{"formula": "Sn3SiGe4", "sg": "Amm2", "case": "+1% biaxial strain in the (100) plane, other dimensions held", "xc": "MACE-MPA-0 (machine-learned potential)", "remark": "without LO-TO splitting", "highest-frequency Γ mode without LO–TO splitting [cm-1]": 290}
{"formula": "hydrogen bromide phase III", "case": "at 0.5 gigapascals", "xc": "vdW-DF-cx", "remark": "without LO-TO splitting", "highest-frequency Γ mode without LO–TO splitting [cm-1]": 1862}
{"formula": "ZnZrRuRh", "sg": "F-43m, cubic", "xc": "DFT-PBEsol", "remark": "without LO-TO splitting", "highest-frequency Γ mode without LO–TO splitting [cm-1]": 194}
{"formula": "MgYAu2Hg2", "sg": "P-3m1", "case": "on the lattice of MgYAu2Zn2", "xc": "PET-OMAD-S (machine-learned potential)", "remark": "without LO-TO splitting", "highest-frequency Γ mode without LO–TO splitting [cm-1]": 254}
{"formula": "GeSc2STe3", "sg": "R3m", "case": "-1% biaxial strain in the (0001) plane", "xc": "rVV10", "remark": "without LO-TO splitting", "highest-frequency Γ mode without LO–TO splitting [cm-1]": 272}
{"formula": "SrGa3Al4", "sg": "P4/mmm, tetragonal", "xc": "DFT-PBEsol", "remark": "without LO-TO splitting", "highest-frequency Γ mode without LO–TO splitting [cm-1]": 319}
{"formula": "FrRbAg2Te2", "sg": "P-3m1, trigonal", "case": "at 3 gigapascals", "xc": "HISS", "remark": "without LO-TO splitting", "highest-frequency Γ mode without LO–TO splitting [cm-1]": 154}
{"formula": "NbRhIr2", "sg": "P4/mmm, tetragonal", "xc": "DFT-PBEsol", "remark": "without LO-TO splitting", "highest-frequency Γ mode without LO–TO splitting [cm-1]": 206}
{"formula": "ScRh2Pt", "sg": "P4/mmm", "xc": "DFT-PBEsol", "remark": "without LO-TO splitting", "highest-frequency Γ mode without LO–TO splitting [cm-1]": 246}
{"formula": "VRuPtPd", "sg": "Pmmm", "xc": "hybrid DFT (HSE06)", "remark": "without LO-TO splitting", "highest-frequency Γ mode without LO–TO splitting [cm-1]": 240}
{"formula": "Cd3MgSeTe3", "sg": "R3m, rhombohedral", "xc": "DFT-PBEsol", "remark": "without LO-TO splitting", "highest-frequency Γ mode without LO–TO splitting [cm-1]": 292}
{"formula": "NaAcSbH", "sg": "P-6m2", "case": "-1% uniaxial strain along [0001]", "xc": "SevenNet-l3i5+D3(BJ) (machine-learned potential)", "remark": "without LO-TO splitting", "highest-frequency Γ mode without LO–TO splitting [cm-1]": 773}
{"formula": "VTaGe4", "sg": "C2/m", "case": "at 5 GPa", "xc": "DFT-PBEsol", "remark": "without LO-TO splitting", "highest-frequency Γ mode without LO–TO splitting [cm-1]": 267}
{"formula": "Ga3AlN2P2", "sg": "Cmm2", "xc": "hybrid DFT (HSE06)", "remark": "without LO-TO splitting", "highest-frequency Γ mode without LO–TO splitting [cm-1]": 558}
{"formula": "K2AgIrCl6", "sg": "P-3m1, trigonal", "case": "under uniaxial strain of -0.5% in the [1-100] direction", "xc": "hybrid DFT (HSE06)", "remark": "without LO-TO splitting", "highest-frequency Γ mode without LO–TO splitting [cm-1]": 323}
{"formula": "HfTi2SiC4", "sg": "P3m1, trigonal", "xc": "r²SCAN+D3(BJ)-ATM", "remark": "without LO-TO splitting", "highest-frequency Γ mode without LO–TO splitting [cm-1]": 833}